r2SCAN gives Y2MnScS6 (P21/c) an rms displacement of Y along the a axis at 298 K of 0.097 Å, a root-mean-square displacement of yttrium atoms along b at 298 K of 0.081 Å, an rms displacement of Y along c at 298 K of 0.112 Å, an rms displacement of Mn along the a axis at 298 K of 0.088 Å, a root-mean-square displacement of manganese atoms along b at 298 K of 0.096 Å and an rms displacement of Mn along c at 298 K of 0.087 Å.